At the r²SCAN+rVV10 level, a (201) slab of CsMoO₃F (P4bm, No. 100) shows a surface energy of 0.45 J/m2. According to r²SCAN+U, NaNiO₂ (Pna2₁, No. 33) has a density of 3.63 g/cm³ and an energy above competing phases of 164 meV/atom. Measurements on NaNiO2 (monoclinic low-temperature form, C2/m) find a density of 4.72 g/cm³.